Calculated properties

C3H12TlN [R3m], at 3 GPa; HSE06+D3; lattice constant a: 8.713 Å; lattice constant c: 6.690 Å; density: 3.018 g/cm³; mean distance to the nearest neighbour: 1.261 Å; mean distance from the Tl site to its 3 nearest neighbours: 1.721 Å
SnSiGeO6 [P1, No. 1]; r2SCAN; lattice constant a: 4.878 Å; lattice constant b: 5.184 Å; lattice constant c: 5.754 Å; density: 4.051 g/cm³; mean distance to the nearest neighbour: 1.698 Å; shortest distance from Si to its first shell of neighbours: 1.614 Å
WNi3 [P63/mmc, No. 194]; r2SCAN; lattice constant a: 5.038 Å; lattice constant c: 4.241 Å; density: 12.82 g/cm³; mean distance to the nearest neighbour: 2.511 Å; shortest distance from Ni to its first shell of neighbours: 2.509 Å; longest distance from Ni to its first shell of neighbours: 2.575 Å
AlGa4NP4 [R3m, No. 160]; HSE06; lattice constant a: 3.721 Å; lattice constant c: 45.84 Å; density: 4.022 g/cm³; mean distance to the nearest neighbour: 2.232 Å; shortest distance from P to its first shell of neighbours: 2.311 Å; longest distance from P to its first shell of neighbours: 2.356 Å